BaO5PdPm2 (P4/mbm, #127) by HSE06 (remark: 4f levels left out) -> calculated minimum direct band gap 4.15 eV
Au3Ba6Sb (P2_1/m, #11) by r²SCAN -> DOS(EF) 0.59 per eV per atom
Fr2NaCeI6 (Fm-3m) by r²SCAN+U -> net magnetic moment μ 0.10 Bohr magnetons per atom
Br6CsMoTl2 (P2_1/c, #14) by r²SCAN+U+rVV10 -> μ_0M_s 0.10 T